DFT results

compound, system, functional, remark, resonant phonon-scattering frequency [THz]
4H-CSi, "Ga-on-Si substitution (Ga_Si), 4H polytype, -1 charge state at the silicon h site", HSE06 (partly with r2SCAN force constants) + T-matrix, "not checked against measurements; the defect's scattering is probably a little low; a weak resonance can come from the cell's size; from a small supercell, whose images affect the defect strongly", 5.9